Calculated properties

Mn3Au5 in P4/mmm was studied in DFT-r2SCAN, where its K_0 equals 129 GPa. K2PaTiTe4 in P2/m was studied in r2SCAN+rVV10, where its magnetic moment equals 0.0 μB per atom. C30H22 in P-1 was studied in r2SCAN+rVV10, where its ΔE_f equals 0.0 eV per atom. Ca2RhPt3Ge4 in P-4m2 was studied in DFT-r2SCAN, where its n(Rh 4d) per atom summed over filled states equals 8.4, its Rh 4d-band center vs. E_F (occupied states) equals -2.92 eV, its n(Pt 5d) per atom summed over filled states equals 9.0, its Pt 5d-band center vs. E_F (occupied states) equals -4.13 eV, its n(Ge 4s) per atom summed over filled states equals 1.5 and its Ge 4s-band center vs. E_F (occupied states) equals -9.26 eV. Within DFT-r2SCAN, ScTi4N5 in Immm is found to have a ρ × λ (worst axis) of 12.0 ×10⁻¹⁶ Ω m². Rb6BrCl5 in C2/m was studied in r2SCAN+rVV10, where its effective mass of electrons equals 0.43 mₑ. Sc3PtIn3Ge2 in P-62m was studied in DFT-r2SCAN, where its spectral reflectance R(λ) at 450 nm equals 53 %, its spectral reflectance R(λ) at 550 nm equals 53 %, its spectral reflectance R(λ) at 633 nm equals 51 % and its spectral reflectance R(λ) at 650 nm equals 51 %. Within DFT-r2SCAN, Tb2Ni2Zn in Immm is found to have a spectral reflectance R(λ) at 450 nm of 55 %, a spectral reflectance R(λ) at 550 nm of 54 %, a spectral reflectance R(λ) at 633 nm of 55 % and a spectral reflectance R(λ) at 650 nm of 55 %. Within DFT-r2SCAN, SrAl4Sb2O12 in I4/m is found to have a n(O 2p) per atom summed over filled states of 5.1 and an occupied O 2p band centre relative to the VBM of -2.58 eV. Within r2SCAN+rVV10, C4H14Cl4HgN2 in P2_1/c is found to have a bulk/shear modulus ratio of 2.71, a longitudinal speed of sound of 3.49 km s⁻¹, a speed of sound (transverse waves) of 1.74 km s⁻¹, a mean sound velocity v_m of 1.95 km s⁻¹, a Debye temperature of 263 K and a κ_L,min of 0.80 W/m-K. Sc4GaSiO in Cmcm was studied in DFT-r2SCAN, where its V/N equals 18 Å^3/atom. La2AuGa in P2_1/m was studied in DFT-r2SCAN, where its zz component of the Ga electric-field-gradient tensor in its principal axis system equals 2.58 ×10²¹ V/m², its asymmetry parameter η of the Ga EFG tensor equals 0.84, its modulus of the gallium nuclear quadrupole coupling e²Qq/h equals 10.7 MHz and its highest nuclear quadrupole resonance frequency of gallium equals 5.94 MHz.